Relaxed structures from a DFT study of C on As's site at the Al core of the 90° Shockley partial in AlAs (F-43m)

They can include metastable forms and reference structures, such as a clean host or a free molecule. Learned potentials proposed many of the starting structures, and made any amorphous part.

The defect in the dipole's cell (Al288As287C, charge -1), relaxed in r2SCAN:
576
Lattice="19.6482 -19.728 0.0167 22.0094 19.728 -0.0284 0 0 16.0645" pbc="T T T"
Al 22.745 -16.024 0.013
As 15.681 -13.551 0.01
As 22.637 -13.561 0.007
Al 18.01 -12.725 0.01
As 10.989 -10.259 0.022
As 17.978 -10.261 0.006
Al 20.305 -9.446 0.005
As 20.342 -6.983 0.004
As 27.23 -7.006 0.002
Al 22.662 -6.16 0.002
Al 29.542 -6.229 0.023
Al 8.612 -6.116 0.017
As 29.606 -3.757 0.019
As 36.277 -3.8 -0.007
As 8.521 -3.663 0.017
As 22.794 -3.696 -0.001
Al 3.814 -2.864 0.009
Al 18.213 -2.851 -0.003
Al 1.106 0.419 0.013
Al 7.973 0.406 0.046
As 35.474 2.835 0.01
As 21.169 2.874 -0.005
C 14.374 3.038 -0.001
Al 16.249 3.612 0.001
Al 23.497 3.711 -0.007
Al 37.802 3.714 -0.014
As 16.703 6.088 0.011
As 30.649 6.12 0.039
As 23.624 6.169 0
Al 18.984 6.943 0.002
Al 25.953 6.987 0.005
Al 32.987 6.98 0.004
As 12.158 9.411 -0.009
As 19.044 9.413 0.007
As 25.995 9.452 0.001
Al 14.457 10.207 0.029
Al 21.342 10.26 -0.003
Al 28.322 10.283 0.012
As 21.315 12.727 -0.007
As 28.299 12.748 -0.006
Al 16.719 13.476 -0.002
Al 23.622 13.56 -0.011
As 23.51 16.023 -0.024
Al 18.883 16.828 -0.023
As 3.441 -0.416 0.07
Al 30.629 3.637 0.099
As 14.43 12.658 0.075
Al 31.921 -3.025 0.231
Al 14.045 1.064 0.216
As 32.475 -0.614 0.744
Al 11.723 0.69 1.331
Al 13.407 3.673 1.625
As 34.778 -0.618 1.751
As 12.267 -3.565 1.852
As 28.851 -0.477 1.943
Al 24.367 0.427 1.934
As 17.666 2.878 1.938
As 11.044 2.998 1.895
Al 8.728 7 1.95
As 16.979 -16.839 2.013
Al 19.297 -16.01 2.018
As 19.176 -13.552 2.016
As 26.073 -13.528 1.991
Al 14.48 -12.752 2.02
Al 21.492 -12.735 2.014
As 14.476 -10.27 2.013
As 21.454 -10.275 2.011
As 28.34 -10.283 1.997
Al 23.763 -9.451 2.011
Al 30.66 -9.541 2.011
Al 9.827 -9.389 2.034
Al 16.814 -9.433 2.016
As 30.645 -7.102 2.018
As 16.855 -6.962 2.017
As 23.791 -6.992 2.009
As 9.844 -6.898 2.022
Al 19.196 -6.151 2.013
Al 26.101 -6.19 2.008
Al 12.196 -6.044 1.95
As 5.031 -3.668 2.026
As 19.332 -3.69 2.015
As 26.198 -3.725 2.001
Al 35.149 -3.052 2.018
Al 21.67 -2.857 2.003
Al 28.504 -2.94 2.018
Al 14.698 -2.736 1.952
As 22.021 -0.408 1.984
As 15.232 -0.332 1.972
Al 17.523 0.422 2.03
Al 39.322 0.435 1.969
As 4.238 2.871 2.001
As 24.68 2.878 1.99
Al 34.196 3.592 2.022
Al 6.509 3.75 1.964
Al 19.98 3.695 1.977
Al 27.046 3.681 2.003
As 13.321 6.14 1.97
As 34.149 6.089 2.003
As 20.156 6.153 2.005
As 27.135 6.151 2.009
Al 15.593 6.971 1.99
Al 22.463 6.99 2.005
Al 29.48 6.967 2.05
As 15.611 9.421 2.03
As 22.512 9.454 2.006
As 29.513 9.452 2.021
Al 17.901 10.24 2.012
Al 24.828 10.287 2.007
As 17.866 12.699 2.015
As 24.807 12.752 2
Al 20.153 13.542 2.001
Al 27.129 13.596 2.004
As 20.037 16.004 1.987
Al 22.325 16.849 1.983
As 21.99 19.306 1.984
Al 32.934 -6.318 2.124
Al 7.361 -2.788 2.059
Al 4.654 0.424 2.053
As 7.032 -0.341 2.176
As 31.762 2.785 2.155
As 32.891 -3.877 2.266
Al 31.079 0.411 2.478
As 11.822 -0.362 3.644
Al 11.216 -2.727 3.913
As 38.116 -0.423 3.919
Al 27.701 0.413 3.899
Al 35.738 0.419 3.888
As 14.297 2.891 3.867
Al 9.918 3.797 3.921
As 20.449 -16.848 4.025
Al 22.756 -16.024 4.028
As 15.679 -13.56 4.023
As 22.636 -13.567 4.022
Al 18.009 -12.731 4.023
Al 24.939 -12.747 4.015
As 10.992 -10.267 4.034
As 17.98 -10.268 4.019
As 24.889 -10.293 4.017
Al 20.306 -9.451 4.019
Al 27.195 -9.504 4.009
Al 13.318 -9.387 4.013
As 27.187 -7.06 4.017
As 20.344 -6.99 4.016
As 13.339 -6.898 3.991
Al 29.504 -6.351 4.026
Al 22.661 -6.162 4.015
Al 15.694 -6.085 4.014
Al 8.687 -5.995 4.032
As 29.493 -3.928 4.01
As 36.283 -3.778 4.048
As 22.788 -3.702 4.01
As 15.791 -3.612 4.009
As 8.722 -3.481 4.036
Al 3.795 -2.87 4.024
Al 25.105 -2.88 4.006
Al 18.181 -2.837 4.016
As 3.448 -0.418 4.016
As 25.401 -0.423 3.976
Al 1.129 0.425 3.998
Al 14.123 0.429 4.005
Al 20.908 0.426 4.021
As 28.206 2.84 4.033
As 21.163 2.881 3.985
As 35.452 2.863 4.01
As 7.607 3.014 3.986
Al 16.6 3.664 3.985
Al 23.5 3.708 3.993
Al 37.798 3.706 3.988
As 16.712 6.135 4.009
As 9.867 6.237 3.96
As 23.636 6.173 4.007
Al 12.187 6.955 3.968
Al 19.006 6.961 4.013
Al 25.965 7 4.012
Al 32.989 6.969 4.019
As 12.162 9.408 4.004
As 19.05 9.423 4.018
As 26.018 9.474 4.011
Al 14.465 10.191 4.043
Al 21.347 10.264 4.015
Al 28.349 10.325 4.02
As 21.313 12.727 4.009
As 28.361 12.812 4.007
Al 16.72 13.489 4.032
Al 23.619 13.558 4.005
As 23.498 16.017 3.993
Al 18.88 16.848 3.985
As 18.574 -0.403 4.072
As 30.645 6.113 4.082
As 14.447 12.632 4.09
Al 30.615 3.631 4.15
Al 31.703 -3.051 4.269
Al 8.063 0.609 4.268
As 31.189 -0.629 4.803
Al 10.391 0.602 5.364
As 28.876 -0.624 5.782
As 34.806 -0.482 5.928
Al 39.304 0.423 5.937
As 10.989 2.936 5.929
Al 13.281 3.713 5.934
As 16.962 -16.848 6.026
Al 19.288 -16.02 6.033
As 19.169 -13.559 6.034
As 26.075 -13.53 6.036
Al 14.514 -12.713 6.031
Al 21.488 -12.744 6.032
As 21.446 -10.283 6.03
As 28.345 -10.282 6.02
As 14.491 -10.243 6.018
Al 23.757 -9.462 6.024
Al 30.663 -9.535 6.034
Al 9.828 -9.393 6.041
Al 16.825 -9.42 6.023
As 16.863 -6.956 6.012
As 23.776 -7.005 6.026
As 9.842 -6.902 6.037
Al 19.203 -6.15 6.022
Al 26.087 -6.22 6.027
Al 12.191 -6.042 6.017
As 26.159 -3.766 6.024
As 5.011 -3.697 6.024
As 19.336 -3.695 6.015
As 12.251 -3.556 6.013
Al 28.468 -3.048 6.008
Al 35.125 -2.95 6.037
Al 21.674 -2.86 6.018
Al 7.328 -2.802 6.026
As 22.035 -0.412 6.022
Al 24.349 0.441 6.002
As 4.238 2.878 6.022
As 17.729 2.87 6.013
As 24.658 2.891 6.011
Al 6.521 3.748 6.021
Al 20.04 3.691 6.011
Al 27.014 3.705 6.015
As 13.296 6.167 5.997
As 20.164 6.155 6.02
As 27.125 6.169 6.027
As 34.195 6.167 6.026
Al 8.731 6.999 5.982
Al 15.597 6.956 6.022
Al 22.473 6.987 6.017
As 22.515 9.451 6.021
As 29.508 9.468 6.035
Al 17.905 10.23 6.027
Al 24.831 10.278 6.019
As 17.876 12.684 6.028
As 24.8 12.741 6.012
Al 20.157 13.55 6.015
Al 27.12 13.576 6.009
As 20.038 16.016 5.997
Al 22.328 16.858 5.999
As 22.007 19.319 5.975
As 30.647 -7.088 6.05
Al 32.944 -6.312 6.11
Al 14.665 -2.769 6.052
As 6.757 -0.404 6.103
Al 4.485 0.415 6.063
Al 17.377 0.424 6.068
Al 34.272 3.702 6.052
Al 29.468 6.989 6.064
As 15.609 9.409 6.051
As 32.909 -3.867 6.197
As 14.994 -0.328 6.167
As 31.939 2.835 6.175
Al 32.592 0.454 6.489
As 10.234 -0.398 7.673
Al 10.843 -2.774 7.933
Al 27.936 0.42 7.916
Al 35.961 0.399 7.889
As 20.448 -16.849 8.042
Al 22.757 -16.024 8.047
As 15.681 -13.55 8.042
As 22.642 -13.561 8.041
Al 18.009 -12.721 8.042
Al 24.938 -12.708 8.033
As 17.975 -10.255 8.038
As 24.905 -10.256 8.033
Al 27.22 -9.468 8.03
Al 13.324 -9.414 8.03
Al 20.303 -9.444 8.037
As 20.339 -6.981 8.037
As 27.233 -7.01 8.037
As 13.366 -6.942 8.005
Al 22.66 -6.157 8.034
Al 8.612 -6.116 8.049
Al 15.717 -6.128 8.029
As 36.277 -3.8 8.025
As 8.521 -3.661 8.049
As 15.847 -3.673 8.024
As 22.79 -3.692 8.031
Al 3.818 -2.859 8.042
Al 18.21 -2.86 8.03
Al 25.113 -2.864 8.024
As 18.584 -0.421 8.023
As 25.556 -0.415 7.952
As 38.264 -0.433 7.976
Al 1.108 0.42 8.047
Al 20.897 0.427 8.012
As 35.474 2.835 8.042
As 7.645 2.878 8.014
As 21.183 2.879 8.027
As 28.229 2.863 8.006
As 14.389 3.026 8.02
Al 23.509 3.714 8.025
Al 37.802 3.714 8.018
Al 9.907 3.756 7.956
Al 16.676 3.751 8.031
As 9.863 6.201 7.986
As 16.75 6.195 8.04
As 23.629 6.173 8.032
Al 12.173 6.96 8.013
Al 19.043 6.996 8.034
Al 25.956 6.99 8.038
Al 32.985 6.98 8.036
As 12.16 9.404 8.024
As 19.065 9.451 8.039
As 25.997 9.454 8.033
Al 21.363 10.281 8.029
Al 28.324 10.285 8.044
As 21.323 12.743 8.025
As 28.3 12.749 8.026
Al 16.719 13.476 8.03
Al 23.63 13.569 8.021
As 23.514 16.03 8.009
Al 18.883 16.828 8.01
As 10.988 -10.259 8.054
Al 29.547 -6.241 8.056
As 29.608 -3.766 8.052
As 3.445 -0.411 8.107
Al 7.944 0.403 8.071
Al 30.624 3.638 8.131
As 30.647 6.12 8.071
Al 14.46 10.202 8.061
As 14.43 12.654 8.107
Al 31.921 -3.028 8.263
Al 13.983 0.624 8.271
As 32.475 -0.616 8.776
Al 11.666 0.6 9.396
As 34.777 -0.62 9.784
As 12.261 -3.566 9.89
As 16.981 -16.839 10.045
Al 19.299 -16.01 10.049
As 19.177 -13.551 10.046
As 26.078 -13.53 10.027
Al 21.493 -12.735 10.046
As 14.475 -10.268 10.045
As 21.454 -10.275 10.042
As 28.346 -10.292 10.035
Al 23.764 -9.451 10.042
As 23.791 -6.992 10.039
Al 19.193 -6.15 10.047
Al 26.101 -6.189 10.038
Al 12.194 -6.046 9.984
As 26.197 -3.724 10.031
Al 21.667 -2.854 10.037
Al 28.504 -2.941 10.047
Al 14.704 -2.792 10.021
As 28.851 -0.478 9.973
As 22.02 -0.404 10.021
Al 24.366 0.43 9.968
Al 39.323 0.435 10.002
As 4.252 2.873 10.038
As 10.984 2.924 9.964
As 17.754 2.873 10.044
As 24.673 2.881 10.032
Al 20.052 3.703 10.045
Al 27.042 3.683 10.039
Al 6.525 3.75 10.011
As 34.148 6.09 10.035
As 13.301 6.219 10.048
As 20.171 6.163 10.045
As 27.134 6.152 10.043
Al 8.735 6.991 10.002
Al 22.476 6.997 10.042
As 22.519 9.461 10.041
Al 17.905 10.245 10.05
Al 24.834 10.291 10.041
As 17.867 12.703 10.049
As 24.81 12.757 10.033
Al 20.155 13.545 10.035
Al 27.132 13.599 10.037
As 20.038 16.007 10.02
Al 22.326 16.851 10.016
As 21.992 19.307 10.018
Al 14.479 -12.751 10.052
Al 30.668 -9.559 10.057
Al 9.827 -9.391 10.067
Al 16.812 -9.429 10.05
As 30.649 -7.115 10.054
As 16.85 -6.957 10.057
As 9.842 -6.9 10.055
As 5.035 -3.665 10.058
As 19.327 -3.689 10.052
Al 35.149 -3.054 10.051
Al 7.365 -2.784 10.093
As 15.272 -0.402 10.092
Al 4.662 0.425 10.091
Al 17.548 0.414 10.063
Al 34.195 3.592 10.053
Al 13.253 3.781 10.062
Al 15.607 6.973 10.058
Al 29.479 6.966 10.083
As 15.612 9.422 10.067
As 29.512 9.452 10.054
Al 32.935 -6.322 10.158
As 7.043 -0.335 10.22
As 31.76 2.785 10.186
As 32.891 -3.881 10.299
Al 31.078 0.411 10.509
As 11.816 -0.382 11.714
Al 27.701 0.413 11.93
Al 35.738 0.419 11.92
Al 24.939 -12.747 12.049
As 24.888 -10.293 12.048
Al 27.194 -9.503 12.042
Al 13.317 -9.387 12.046
As 27.187 -7.06 12.046
As 20.344 -6.99 12.048
As 13.338 -6.899 12.025
Al 22.661 -6.162 12.046
As 29.493 -3.928 12.04
As 22.788 -3.702 12.041
Al 25.105 -2.879 12.037
Al 11.213 -2.744 11.963
As 25.402 -0.422 12.008
As 38.115 -0.423 11.951
Al 1.132 0.425 12.032
As 35.452 2.862 12.04
As 7.614 3.02 12.047
Al 23.499 3.708 12.048
Al 37.798 3.706 12.018
Al 9.94 3.761 12.032
As 9.875 6.21 12.007
As 23.636 6.173 12.048
Al 25.965 7 12.049
As 26.018 9.473 12.046
Al 21.347 10.264 12.048
As 21.314 12.727 12.042
As 28.36 12.81 12.04
Al 23.619 13.558 12.038
As 23.499 16.018 12.025
Al 18.879 16.848 12.018
As 20.449 -16.848 12.055
Al 22.757 -16.025 12.06
As 15.678 -13.56 12.054
As 22.636 -13.567 12.054
Al 18.008 -12.732 12.053
As 10.991 -10.268 12.067
As 17.98 -10.269 12.051
Al 20.305 -9.451 12.05
Al 29.504 -6.351 12.056
Al 15.693 -6.088 12.066
Al 8.686 -6 12.067
As 36.283 -3.779 12.081
As 15.79 -3.616 12.087
As 8.72 -3.487 12.071
Al 3.797 -2.87 12.057
Al 18.181 -2.838 12.058
As 3.454 -0.418 12.053
As 18.576 -0.402 12.114
Al 14.117 0.425 12.081
Al 20.91 0.426 12.062
As 28.206 2.84 12.066
As 14.297 2.891 12.113
As 21.162 2.882 12.071
Al 16.6 3.664 12.057
As 16.711 6.135 12.066
As 30.645 6.113 12.114
Al 12.187 6.949 12.086
Al 19.006 6.961 12.052
Al 32.988 6.969 12.051
As 12.161 9.404 12.067
As 19.049 9.423 12.053
Al 14.464 10.188 12.086
Al 28.349 10.324 12.054
As 14.447 12.63 12.125
Al 16.719 13.488 12.067
Al 30.615 3.63 12.182
Al 31.703 -3.051 12.3
Al 8.082 0.618 12.319
As 31.189 -0.629 12.833
Al 10.407 0.62 13.439
As 28.877 -0.623 13.812
As 28.342 -10.281 14.05
Al 28.468 -3.046 14.037
As 34.806 -0.482 13.96
Al 24.351 0.439 14.036
Al 39.303 0.423 13.969
As 11.092 2.928 14.016
Al 8.73 6.997 14.018
As 24.797 12.737 14.045
Al 20.154 13.547 14.049
Al 27.118 13.574 14.042
As 20.037 16.013 14.03
Al 22.327 16.856 14.031
As 22.006 19.317 14.005
As 16.96 -16.849 14.056
Al 19.285 -16.021 14.062
As 19.167 -13.56 14.064
As 26.071 -13.527 14.071
Al 14.514 -12.714 14.063
Al 21.486 -12.744 14.063
As 21.445 -10.283 14.061
As 14.492 -10.244 14.05
Al 23.755 -9.461 14.054
Al 30.656 -9.521 14.078
Al 9.828 -9.394 14.074
Al 16.827 -9.425 14.058
As 30.643 -7.077 14.085
As 16.868 -6.963 14.052
As 23.776 -7.005 14.056
As 9.844 -6.903 14.071
Al 32.943 -6.309 14.143
Al 19.205 -6.151 14.056
Al 26.086 -6.219 14.056
Al 12.193 -6.044 14.054
As 26.159 -3.765 14.054
As 5.01 -3.698 14.056
As 19.341 -3.696 14.051
As 12.253 -3.56 14.058
Al 21.677 -2.862 14.052
Al 35.125 -2.949 14.07
Al 7.328 -2.804 14.062
Al 14.653 -2.718 14.121
As 6.773 -0.405 14.146
As 22.038 -0.417 14.059
Al 4.496 0.413 14.099
Al 17.356 0.437 14.099
As 4.229 2.875 14.057
As 17.64 2.882 14.121
As 24.665 2.888 14.054
Al 6.507 3.749 14.065
Al 19.971 3.686 14.08
Al 27.018 3.704 14.051
Al 34.273 3.702 14.084
As 13.312 6.081 14.078
As 20.15 6.147 14.06
As 27.126 6.168 14.062
As 34.196 6.166 14.058
Al 15.579 6.947 14.092
Al 22.46 6.98 14.055
Al 29.469 6.989 14.098
As 15.606 9.403 14.089
As 22.508 9.444 14.055
As 29.509 9.467 14.068
Al 17.9 10.223 14.064
Al 24.825 10.274 14.053
As 17.875 12.679 14.062
As 32.908 -3.865 14.229
As 31.94 2.836 14.206
As 14.966 -0.264 14.261
Al 13.464 3.592 14.384
Al 32.592 0.455 14.52
As 10.273 -0.397 15.731
Al 27.939 0.419 15.949
Al 35.961 0.4 15.92
As 13.369 -6.944 16.04
Al 10.843 -2.776 15.972
As 25.56 -0.419 15.985
As 38.264 -0.433 16.007
Al 20.887 0.422 16.044
As 7.641 2.876 16.044
As 28.236 2.86 16.038
Al 9.904 3.754 15.976
As 9.869 6.207 16.012
Al 12.189 6.966 16.046
As 20.439 -16.851 16.073
Al 24.931 -12.705 16.064
As 24.9 -10.253 16.065
Al 27.214 -9.464 16.058
Al 13.326 -9.415 16.064
Al 15.716 -6.123 16.061
As 15.853 -3.668 16.055
Al 25.116 -2.866 16.056
As 18.575 -0.416 16.054
